Computed values

1. low-density a-InGaZnO4 (ρ = 5.24 g/cm³), Zn atom (bonded to 4 O; 3.73 Å from the defect) at an O vacancy (charge 0; the missing O was bonded to 2 In and 1 Ga; nearest metals In at 2.4 Å, In at 2.5 Å, Ga at 3.1 Å, Ga at 3.4 Å and In at 3.5 Å): LAK on r²SCAN geometries (remark: such values missed their lab check; a learned potential made the glass) nuclear quadrupole coupling constant C_Q of ⁶⁷Zn 30.0 MHz
2. bare (0001) face of ruthenium, reaction [C2H3O2]* + AlMe2(OiPr) → Me* + [C2H3O2]AlMe(OiPr)* (AlMe2(OiPr) = isopropoxodimethylaluminium) at a full inhibitor layer of acetic acid (bound by AcOH → C2H3O2* + ½ H2; 7.6 per nm²), less one molecule per cell,, in-plane cell area 1.57 nm², pressure of the gas 10 Pa: transition-state theory on r²SCAN+rVV10 (remark: not checked against measurements; with estimated vibrations) Arrhenius activation energy of the reaction from the adsorbed state at 250 °C 0.50 eV, log10 A (s⁻¹), reaction from the adsorbed state, 250 °C 13.1, lg(k/s⁻¹) for the reaction starting from the adsorbed state, 250 °C 8.3, log10 of the rate constant of the reverse reaction in s⁻¹ at 250 °C 0.1, log10 of the site-normalized forward reaction rate in s⁻¹ at 250 °C, treating the reaction as irreversible 3.9